Simulation summary

[PBEsol] ordered Zr₀.₇₅Ti₀.₂₅N [Cmmm], neutral missing Ti atom, 32-atom cell, μi = μi(pure element): formation energy = 3.25 eV
[HSE06+D3(BJ)] ordered GaSe₀.₆₂₅S₀.₃₇₅ [P3m1], neutral missing Se atom (site 2 of 5), 48-atom cell, μi = μi(pure element) (remark: doubtful: it includes the strain energy of another functional's geometry): formation energy = 3.21 eV
[HSE06] AuPd₃Ca₂ [R3̄m], neutral missing Ca atom, 24-atom cell, μi = μi(pure element) (remark: doubtful: it includes the strain energy of another functional's geometry): formation energy = 1.65 eV
[PBEsol] CoFeAs₄ [P2/m], neutral missing Co atom, 24-atom cell, μi = μi(pure element): formation energy = 2.43 eV
[MACE-MPA-0+D3(BJ) (machine-learned potential)] Al₅InAs₆ [R3], neutral missing As atom (site 3 of 4), 24-atom cell, μi = μi(pure element): formation energy = 3.75 eV
[HSE06+D3(BJ)] Sn₄TaSe₁₀ [P3̄m1], neutral missing Sn atom (site 2 of 2), 45-atom cell, μi = μi(pure element) (remark: doubtful: it includes the strain energy of another functional's geometry): formation energy = 2.59 eV
[PET-OMat-S (machine-learned potential)] SnK₂TeO₆ [R3], neutral K self-interstitial, 40-atom cell, μi = μi(pure element): formation energy = -0.88 eV
[HSE06] Sn₂CdPbTe₄ [P2/m], neutral missing Pb atom, 32-atom cell, μi = μi(pure element) (remark: doubtful: it includes the strain energy of another functional's geometry): formation energy = 1.45 eV
[HSE06] ordered Hf₀.₂₅Ti₀.₇₅Zn [P4/mmm], neutral Hf-on-Ti antisite (site 1 of 2), 32-atom cell, μi = μi(pure element) (remark: doubtful: it includes the strain energy of another functional's geometry): formation energy = 0.02 eV
[PET-OMat-S (machine-learned potential)] W₂Ta₂S₃Se₅ [P3m1], neutral missing W atom (site 2 of 2), 48-atom cell, μi = μi(pure element) (remark: doubtful: it includes the strain energy of another functional's geometry): formation energy = 4.80 eV
[PET-OMat-S (machine-learned potential)] Sn₂CoMg₆ [P6̄2m], neutral Sn-on-Mg antisite (8-fold site), 27-atom cell, μi = μi(pure element) (remark: doubtful: a label or description may not fit the structure that was computed): formation energy = -0.26 eV
[PBEsol] Ti₄Zr₃HfN₄ [Pm], neutral missing N atom (next to 5 Ti and 1 Zr), 24-atom cell, μi = μi(pure element): formation energy = 4.50 eV
[rev-vdW-DF2] AlIn₅As₆ [P1̄], neutral missing In atom (site 3 of 3), 36-atom cell, μi = μi(pure element) (remark: doubtful: it includes the strain energy of another functional's geometry): formation energy = 1.51 eV
[PET-MAD-S 1.6 (machine-learned potential)] Zr₇CN₆ [C2/m], neutral missing Zr atom (site 1 of 4), 42-atom cell, μi = μi(pure element): formation energy = 3.14 eV
[r²SCAN+SOC] La2IrPt3Si4 [P-4m2], neutral C interstitial, 40-atom cell, from the pure elements (remark: doubtful: it includes the strain energy of another functional's geometry): formation energy = 2.55 eV
[PET-MAD-S 1.6 (machine-learned potential)] Sr5Si2As [I4/mcm], neutral Sr vacancy (8-fold site), 32-atom cell, from the pure elements: formation energy = 1.09 eV